F-terminated α-quartz SiO$_{2}$(0001) (9.7 F/nm²), etch step (*O)SiF3 + ClF3(g) → *OClF2 + SiF4(g) (ClF3 breaking the last Si-O back bond; once the site has reacted with 1 HF), 1.44 nm² cell by HSE06-D3(BJ)//r2SCAN+rVV10 with a ωB97M-V cluster correction (remark: not checked against measurements; a better way to the gas may need less) → desorption energy of the gas-phase product 0.21 eV
β-Si3N4(0001) with 6.0 F and 6.0 NH per nm², etch step (*N)SiF3 + Cl(g) → *N• + SiClF3(g) (Cl• breaking the last Si-N back bond, from the Si side; once the site has reacted with 2 HF), 1.50 nm² cell by r2SCAN+rVV10 (remark: not checked against measurements) → product desorption energy 0.40 eV